First-principles data

Au5CoSn6 (space group P-3m1) by PBE → formation energy -0.17 eV per atom